Computed values

With r²SCAN, we obtain for Co₃Fe (space group R3̄m) a calculated electronic band gap of 0.00 eV.
Calculations on a neutral platinum vacancy (site 1 of 4) in Pt₉YZr₂ (space group P4/mmm) (24-atom supercell, elemental reference states) with HSE06 (remark: doubtful: it includes the strain energy of another functional's geometry) yield a formation energy of 2.18 eV.
With HSE06, we obtain for aluminum incorporated on the platinum sublattice (site 1 of 2) in a sheet of Pt₂Se₈SnTi (substitution level 1/6) a calculated largest spacing between adjacent energy levels near the Fermi level of 1.139 eV and a calculated gap between the highest occupied and lowest unoccupied levels of 0.000 eV.
With HSE06+D3, we obtain for Al₂Br₂I₄Sn (space group P1) an avg. NN distance (Br) of 2.329 Å.
With HSE06, we obtain for a neutral nickel interstitial in Ba₃CaO₉Ru₂ (space group P6₃/mmc) (periodic cell with 30 atoms) (remark: not the ground state) a calculated largest spacing between adjacent energy levels near the Fermi level of 1.863 eV, a calculated gap between the highest occupied and lowest unoccupied levels of 1.863 eV, a total spin moment m_s of the cell of 6 μ_B and a maximum local spin moment of 1.611 μ_B.
Calculations on Co substituting for Ni in Nb5Ni4P4 (space group P-1) (1 in 8) with r²SCAN yield a substitution energy of 0.43 eV.
With HSE06, we obtain for carbon incorporated on the oxygen sublattice (next to 1 Al and 1 Si) in sillimanite (Al₂O₅Si) (substitution level 1/20) a length of lattice vector a of 7.740 Å, a b lattice parameter of 5.760 Å, a unit-cell parameter c of 7.539 Å, a ⟨d⟩ from the doped site to its 2 NNs of 1.825 Å and a relative change in mean atomic volume of 1.122 %.
Calculations on an Al₂CuLaNi(100) slab (space group P4/nmm) (film thickness 8.4 Å) with GGA-PBEsol yield an E_surf of 1.36 J m-2.